HfLi2O3 [C2/c] | r2SCAN meta-GGA | ΔH_f: -3.01 eV/atom; vs lab value: formation enthalpy = -1774 kJ/mol (monoclinic, 298 K)